Compound & Symmetry & Method & Remark & Result \\
\hline
monoclinic BiCl$_5$Hg$_4$S$_2$ & P2$_1$ & r2SCAN+rVV10 & - & elastic stiffness constant C$_{44}$ 8.1 GPa; elastic stiffness constant C$_{55}$ 9.3 GPa; elastic stiffness constant C$_{66}$ 9.4 GPa; elastic stiffness constant C$_{15}$ 3.1 GPa; elastic stiffness constant C$_{25}$ 0.2 GPa; elastic stiffness constant C$_{35}$ 2.1 GPa \\
K3SeF & Pm-3m & r2SCAN+rVV10 & - & E(VB) − E(VB−1) 0.00 eV \\
monoclinic C$_{11}$H$_{10}$N$_2$O$_2$ & Cc & r2SCAN+rVV10 & - & E(VB) − E(VB−1) 0.00 eV \\
monoclinic GaMnO$_5$Pa & C2/c & r2SCAN+U shifted to the HSE06 gap & - & energy at which direct absorption first reaches 1 per micrometre 3.66 eV; calculated absorption edge offset above E$_g$ 0.09 eV; energy at which direct absorption first reaches 10 per micrometre 3.81 eV; direct absorption coefficient at 589 nm 0.00 per μm; ideal PCE at 0.5 μm absorber thickness (direct transitions only) 0.7 % \\
rhombohedral Ba$_8$Br$_4$NP$_3$ & R$\bar{3}$m & r2SCAN+rVV10 & - & ⟨q$_{Bader}$⟩(Ba) 1.36 e; ⟨q$_{Bader}$⟩(P) -1.87 e; ⟨q$_{Bader}$⟩(N) -1.90 e; ⟨q$_{Bader}$⟩(Br) -0.84 e \\
YCu6Ga6 & Immm & DFT-r2SCAN & - & heat of formation -0.30 eV per atom \\
rhombohedral BiCaO$_6$Sr$_2$ & R$\bar{3}$ & DFT-r2SCAN & - & ⟨q$_{Bader}$⟩(Sr) 1.64 e; ⟨q$_{Bader}$⟩(Ca) 1.57 e; ⟨q$_{Bader}$⟩(Bi) 2.61 e; ⟨q$_{Bader}$⟩(O) -1.24 e \\
tetragonal Ge$_3$Pt$_4$Sr$_2$Y & P$\bar{4}$m2 & DFT-r2SCAN & - & ρλ product along the least favorable axis 34.1 ×10⁻¹⁶ Ω m² \\
PtAuZn6 & C2/m & DFT-r2SCAN & - & color coordinate L* 87; a* 1; CIELAB b* 9; C* (CIELAB color) 9 \\
Bi2Pd3O8 & C2/m & r2SCAN shifted to the HSE06 gap & - & index of refraction along b at a wavelength of 589 nm 3.18; refractive index at 589 nm at 10° to the c axis 3.26; index of refraction at 589 nm approximately perpendicular to the bc-plane 4.03 \\
orthorhombic La$_3$MgO & Pmmm & r2SCAN+rVV10 & - & ρλ product along the least favorable axis 19.3 ×10⁻¹⁶ Ω m² \\
Rb3LaCe2Se6 & C2/m & r2SCAN+rVV10 shifted to the HSE06 gap & - & refractive index n for 589 nm light polarised normal to (001) 2.03; index of refraction along b at a wavelength of 589 nm 2.14; a-axis refractive index at 589 nm 2.14 \\
Y2Cu3GaAl4 & P-4m2 & DFT-r2SCAN & - & ω$_p$ 5.21 eV; Fermi-surface rms average of v$_F$ 7.11 ×10⁵ m/s; product of electrical resistivity ρ and carrier mean free path λ 13.9 ×10⁻¹⁶ Ω m²; smallest intraband plasma frequency 4.26 eV; ω$_p$,max 5.62 eV; ρ$_{0λ}$ along the best axis 12.0 ×10⁻¹⁶ Ω m² \\
HgPu2F7 & P-1 & r2SCAN+U & - & ω$_p$ 0.40 eV; Fermi-surface rms average of v$_F$ 0.39 ×10⁵ m/s; product of electrical resistivity ρ and carrier mean free path λ 127 ×10⁻¹⁶ Ω m²; smallest intraband plasma frequency 0.14 eV; ω$_p$,max 0.59 eV; ρ$_{0λ}$ along the best axis 59.7 ×10⁻¹⁶ Ω m² \\
tetragonal Al$_2$NiV & P4/mmm & DFT-r2SCAN & - & DOS at E$_F$ 0.49 per eV per atom \\
tetragonal BaIn$_6$Sn & P4/mmm & DFT-r2SCAN & - & bulk elastic modulus 40 GPa \\
orthorhombic Ag$_3$Cl$_6$Zn & Cmc2$_1$ & DFT-r2SCAN & - & volume 23.5 A^3/atom \\
rhombohedral As$_2$GaRb$_5$ & R$\bar{3}$m & r2SCAN+rVV10 & - & gallium electric field gradient (V$_{zz}$) -20.3 ×10²¹ V/m²; η$_Q$(Ga) 0.00; Ga quadrupolar coupling constant C$_Q$ (absolute value) 84.1 MHz; frequency of the uppermost Ga NQR line 42.0 MHz; arsenic electric field gradient (V$_{zz}$) 12.5 ×10²¹ V/m²; η$_Q$(As) 0.00 \\
orthorhombic PtSiY & Pnma & DFT-r2SCAN & - & average interband ε₂ between 800 and 2500 nm 21 \\
AuInSn & P-1 & DFT-r2SCAN & - & heat of formation -0.12 eV per atom \\
orthorhombic Pd$_5$Pt$_4$Zn & Pmmm & DFT-r2SCAN & - & ρλ product along the least favorable axis 17.4 ×10⁻¹⁶ Ω m²; degree of transport spin polarisation 12 % \\
rhombohedral F$_6$GeHg & R$\bar{3}$ & DFT-r2SCAN & - & calculated electronic band gap 3.44 eV \\
orthorhombic Br$_6$Cs$_2$RbTi & Pmmn & r2SCAN+U+rVV10 & - & m$_e$*[100] 1.9 m₀; electron effective mass along c 6.2 m₀; m$_e$* along b 18 m₀ \\
NbNi3Pt4 & I4/mmm & DFT-r2SCAN & metallic, and in good metals electrons carry most of the heat & bulk-to-shear modulus ratio 2.32; speed of sound (longitudinal) 4.85 km/s; transverse sound velocity 2.54 km/s; average acoustic velocity 2.84 km/s; Debye temperature 352 K; minimum lattice thermal conductivity κ$_{min}$ 0.96 W/m·K \\